Computed values

An O atom (bonded to H and C; donating an H bond to O) of intact adsorbed acetylacetone (enol) on pristine In₀.₅Ga₀.₅As(110) (coverage 0.69 per nm²) was studied in r2SCAN on r2SCAN+rVV10 geometries (remark: the alloy is an ordered stand-in; less sure, as electrons probably drifted into a level that the hole pulls down), where its Bader charge of O with the core hole (hole charge included) equals -0.77 e and its increase in the adsorbate's Bader electron population with the core hole (an overestimate of the charge transfer) equals 0.29.